At the optB88-vdW//rev-vdW-DF2 level, the reaction CH3CH2CH2C* → CH2CH2CH2C* + H* on Ir(111) (remark: the same calculation in rev-vdW-DF2 missed its lab check) shows an activation energy from the adsorbed reactant of 0.77 eV.
According to LAK on r2SCAN geometries, an O atom (bonded to 2 In, 1 Ga and 1 Zn at 1.93 to 2.25 Å) in amorphous In-Ga-Zn-O (In:Ga:Zn = 2:1:2) (pristine, quenched model 1) (remark: such values missed their lab check; a learned potential made the glass) has a ¹⁷O C_Q of -1.33 MHz.
At the r2SCAN+rVV10 level, the reaction Cl* + H* → HCl(g) (recombinative desorption) at neighbouring atoms of two dimers in one row (Ge-Cl and Ge-H) on Ge (001) (2x1, otherwise H-covered, dimer partner of first atom: 1 As) (As without H, 2.56 nm² supercell) (remark: this method missed its lab check on barriers; no saddle was found) shows a barrier height of 2.30 eV.
According to HSE06 on r2SCAN geometries, a Ga atom (bonded to 4 O at 1.82 to 1.90 Å) in melt-quenched amorphous InGaZnO₄ (quench rate 270 K/ps) (pristine, quenched model 1) (remark: such values missed their lab check; a learned potential made the glass) has a C_Q(⁷¹Ga) of 15.8 MHz.
At the r2SCAN-D4//ωB97X-D3(BJ) level, the gas-phase ion-pair formation e⁻ + Ta(O)H2 → TaH2⁺ + O⁻ + e⁻ (remark: not checked against measurements) shows a minimum energy thermochemically required for the reaction at 0 K of 14.59 eV.
At the HSE06 on r2SCAN geometries level, As_P at the In core of the 90° Shockley partial dislocation in cubic InP [F4̄3m, #216] (Burgers vector 1/6⟨112⟩, line along ⟨110⟩, glide plane (111), core structure: glide set, with the double-period reconstruction, one defect per 16.7 Å of line) (remark: not checked against measurements) shows a thermodynamically stable defect charge state at the core, EF at 64% of the band gap above the VBM of 0.00 e and a most stable charge state in the bulk with the Fermi level 64% of the way up the gap of 0.00 e.
At the transition-state theory on rev-vdW-DF2//r2SCAN+rVV10 level, the etch step *PtO + *O → PtO2(g) (the Pt is an adatom, and takes O from the terrace) on Pt(111) with a terrace O density of 8.4 per nm² (A = 1.07 nm² per surface cell) (remark: not checked against measurements; the products lie above the transition state; the saddle may be that of another motion) shows a log10(k [s⁻¹]) of the activated step at 25 °C of 5.9, a log10(k [s⁻¹]) of the activated step at 250 °C of 9.0 and a log10(k [s⁻¹]) of the activated step at 600 °C of 10.6.
According to scalar-relativistic PBE0, an isolated Sr⁰–Pt⁰ atom pair (different orbitals for different spins, lowest state found) (remark: unlike r2SCAN's) has a net unpaired electron count at an internuclear distance of 0.45 Å of 2.
At the r2SCAN+rVV10 on rev-vdW-DF2 geometries level, an ordered monolayer of the carboxylic acid C11H5F17O2 (R-COOH → RCOO* + H*, R = 1H,1H,2H,2H-perfluorodecyl, H* on a surface anion) on pristine (101) face of TiO₂ in the anatase structure (molecules packed at 3.45 per nm², 2 to a cell) (remark: not checked against measurements) shows a grafting energy per molecule from the vapour onto the ungrafted surface (favourable when negative) of -2.22 eV.
According to harmonic transition-state theory on rev-vdW-DF2, the bond-breaking step that turns adsorbed Al(CH₃)₂Cl₂ into adsorbed Al(CH₃)₂Cl plus chlorine adatom on Al/Sc-terminated Al₃Sc(111) (remark: this method missed its lab check on barriers) has a 200 °C forward rate constant, log10(k/s⁻¹) of 11.4, a 300 °C forward rate constant, log10(k/s⁻¹) of 11.6, a 400 °C forward rate constant, log10(k/s⁻¹) of 11.7 and a base-10 logarithm of the per-site reverse rate constant in s⁻¹ at 300 °C and unit coverages of 8.6.
At the PBEsol level, the band of the bend of OH bonded to Si (mixed with the Si-O stretch of OH bonded to Si; motion of the slab's own bonds; the higher in wavenumber of 2 such; one mode per cell) at the reacting site before the step O-H* + SiPh(OMe)3 → O-SiPh(OMe)2* + MeOH on a-SiO₂ (4.1 OH/nm²) (A_cell = 1.5 nm²) (remark: not checked against measurements; one small patch, and a learned potential made the glass; less sure, as it couples to atoms that were held) shows an out-of-plane IR intensity per cell of 76 km/mol.
At the transition-state theory on r2SCAN on r2SCAN+rVV10 geometries level, one H2O molecule in Al₂SiO₅ glass (remark: not checked against measurements; a learned potential made the glass; for the intact gas, which may also react with the glass; uncertain by an order of magnitude or more; a real film may be far more permeable; in some cells a lower path may be missing, or one of the path's saddles is unconfirmed, so the barrier may be too low) shows a decadic logarithm of the gas permeability coefficient in mol/(m s Pa), low-concentration limit, 200 °C, median of 5 model cells of -28.3, a decadic logarithm of the gas permeability coefficient in mol/(m s Pa), low-concentration limit, 400 °C, median of 5 model cells of -24.7 and a decadic logarithm of the gas permeability coefficient in mol/(m s Pa), low-concentration limit, 900 °C, median of 5 model cells of -21.0.
At the r2SCAN with half a core hole level, an O atom (neighbours In at 2.17 Å (which has 5 O), In at 2.22 Å (5 O), In at 2.28 Å (4 O), In at 2.32 Å (6 O); 3.64 Å from the defect) at an O vacancy (charge 0; the missing O was bonded to 3 In; nearest metals In at 1.5 Å, In at 1.8 Å, In at 3.0 Å, In at 3.6 Å and In at 3.7 Å) in amorphous In2O3 (1 eV broadening, energy scale calibrated to ZnO's measured peak) (remark: such values missed their lab check; a learned potential made the glass) shows an O K-edge XANES onset energy at σ = 0.25 Mb of 531.21 eV, an O K-edge XAS intensity-weighted average energy (IWAE, 528–548 eV) of 537.64 eV, a location of the 1st of 2 maxima in the O K-edge absorption cross-section of 533.5 eV and an O K-edge absorption peak energy (2nd of 2 peaks) of 538.1 eV.
According to r2SCAN+rVV10//rev-vdW-DF2, the reaction CH3CH2CH2* → CH3CH2CH* + H* on Rh(211) (remark: the same calculation in rev-vdW-DF2 missed its lab check; the slab's lower magnetic state isn't used) has an activation energy from the adsorbed reactant of 0.32 eV.
According to r2SCAN+rVV10, the reaction O-H* + O-GaEt2* → (O)2GaEt* + C2H6 (later ligand exchange; following O-H* + GaEt3 → O-GaEt2* + C2H6; the grafted Ga is bonded to one O and one OH of the surface) on hydroxylated α-Al2O3(0001), with 15.3 bridging OH per nm² (1.37 nm² cell) has a r(Ga-O), bond formed, in the product geometry of 1.83 Å.
At the r2SCAN+rVV10 level, the etch step (*Si)GeH2Cl → *SiH + GeHCl(g) (GeHCl leaving) on Si(111), with one H on each top Si atom (1.15 nm² cell) shows a length of the new silicon–hydrogen bond in the reaction product of 1.50 Å.